Computed values

| formula | symmetry | case | theory | result |
|---|---|---|---|---|
| SnCu4Ba2Sb3 | No. 115 | 121Sb Mössbauer resonance | r2SCAN meta-GGA | average isomer shift relative to InSb 0.83 mm/s |
| Mn2K3O8 | No. 12 | - | r2SCAN+U | average Bader charge of K 0.89 e; average Bader charge of Mn 2.04 e; average Bader charge of O -0.84 e |
| RbGeCl3 | No. 11 | - | r2SCAN+rVV10 | crystal density 2.97 g/cm³ |
| Au2RhTi | No. 129 | - | r2SCAN meta-GGA | incompressibility 176 GPa |